Formula  Symmetry  System  Method  Result
delafossite LaCuO2  R-3m  Eu substituting for La, 25% Eu  GGA-PBEsol  net spin magnetic moment per cell 6 Bohr magnetons; max. atomic spin moment m$_{s}$ 6.179 Bohr magnetons
SrCuO6I  P312  (11-20) surface, 5.1 Å film  GGA-PBEsol  EA 5.55 eV